Calculated properties

Q: What does r²SCAN give for monoclinic Bi$_3$PtNi (space group P2$_1$/m, no. 11)?
A: The volume is 23.5 Å³/atom.

Task: estimate the WC result for trigonal HgCdSSe (space group P3m1, no. 156) (-1.6% biaxial strain in the (0001) plane).
Answer: theoretical band gap 0.00 eV